First-principles data

Q: What does PET-OMat-S (machine-learned potential) give for NbWMo₂ (Fm3̄m, no. 225)?
A: The polycrystalline longitudinal sound velocity is 5.672 km/s, the transverse wave speed cT in a polycrystalline solid is 2.941 km/s and the θD^el is 385.6 K.

Task: estimate the PET-OMAD-S (machine-learned potential) result for SrWO₃ (Pm3̄m, no. 221) (at the lattice parameters of BaWO₃).
Answer: polycrystalline longitudinal sound velocity 5.458 km/s, transverse wave speed cT in a polycrystalline solid 2.598 km/s and θD^el 369.3 K

Task: estimate the SevenNet-l3i5 (machine-learned potential) result for GeHfO₄ (F4̄3m, no. 216).
Answer: polycrystalline longitudinal sound velocity 5.771 km/s, transverse wave speed cT in a polycrystalline solid 2.282 km/s and θD^el 261.1 K

Task: estimate the MACE-MPA-0 (machine-learned potential) result for elemental ruthenium (Fm3̄m, no. 225).
Answer: polycrystalline longitudinal sound velocity 7.131 km/s, transverse wave speed cT in a polycrystalline solid 4.238 km/s and θD^el 579.2 K
When Ru (A3, P63/mmc) is measured, the Debye temperature is 580 K. When Ru (P63/mmc) is measured, the longitudinal speed of sound is 6728 m/s (polycrystal, 293 K) and the transverse speed of sound is 3668 m/s (polycrystal, 293 K).

Task: estimate the MACE-MPA-0 (machine-learned potential) result for Ba₂OsInO₆ (Fm3̄m, no. 225) (remark: not the ground state).
Answer: polycrystalline longitudinal sound velocity 5.327 km/s, transverse wave speed cT in a polycrystalline solid 2.912 km/s and θD^el 396.0 K

Q: What does r2SCAN give for lonsdaleite elemental silicon?
A: The polycrystalline longitudinal sound velocity is 9.020 km/s, the transverse wave speed cT in a polycrystalline solid is 5.433 km/s and the θD^el is 657.7 K.
Experiment gives Si (Fd-3m) a longitudinal speed of sound of 8.97 km/s, a transverse speed of sound of 5.4 km/s and a Debye temperature of 640 K (bulk value).

Task: estimate the SevenNet-l3i5 (machine-learned potential) result for Co4N (Pm-3m).
Answer: polycrystalline longitudinal sound velocity 5.760 km/s, transverse wave speed cT in a polycrystalline solid 2.408 km/s and θD^el 372.1 K

Q: What does EAM (force field) give for FeCo₃ (Pm3̄m, no. 221)?
A: The polycrystalline longitudinal sound velocity is 5.157 km/s, the transverse wave speed cT in a polycrystalline solid is 2.425 km/s and the θD^el is 362.5 K.